DFT-r2SCAN gives the (100) surface of LuAu3 (space group Pmmn) (4.9 Å film) a surface energy of 0.9 J/m².
MACE-MPA-0 (machine-learned potential) predicts that manganese on the iridium site (MnIr) (11-fold site) in Ir$_{3}$Si$_{2}$ (space group P-3m1, trigonal) (1 in 18) has a substitution energy E$_{sub}$ of 0.9 eV.
DFT-r2SCAN gives V$_{6}$AlSn (space group Pm-3, cubic) a net magnetization of 0.3 μ_B/atom.
DFT-r2SCAN predicts that a (100)-oriented film of Au$_{3}$SbBi$_{2}$ (about 14 Å thick ({11-20} on the underlying hexagonal axes), with Pb for the outermost Bi) has a WF of 4.0 eV.
HSE06+D3(BJ) predicts that ZrTe$_{2}$S (space group P2$_{1}$/m, monoclinic) has a D(E) averaged from about 0.4 eV below to about 0.4 eV above E$_{F}$ of 0.161 states/eV per atom.
DFT-r2SCAN gives the (10-11) facet of V$_{3}$Ru$_{2}$Ga$_{2}$ (space group R-3m, rhombohedral) (10.7 Å film) a surface energy of 2.9 J/m².
AM05 gives RhPtAg (space group P4/nmm) (remark: doubtful: it includes the strain energy of another functional's geometry) an E$_{form}$ of 0.0 eV/atom.
DFT-PBEsol gives Sc$_{2}$Ni$_{3}$Si (space group P6$_{3}$/mmc, hexagonal) a D(E) averaged from about 0.4 eV below to about 0.4 eV above E$_{F}$ of 0.614 states/eV per atom.